First-principles data

At the r²SCAN level, Sn$_3$Sr$_7$O$_2$ (Cmmm, #65) shows an average Bader volume of Sr of 20.6 Å^3, an average Bader volume of Sn of 54.1 Å^3 and an average Bader volume of O of 16.9 Å^3.
According to r²SCAN, ThNa$_2$K$_2$O$_4$ (C2/m, #12) has an average Bader volume of K of 21.0 Å^3, an average Bader volume of Na of 9.5 Å^3, an average Bader volume of Th of 19.0 Å^3 and an average Bader volume of O of 19.7 Å^3.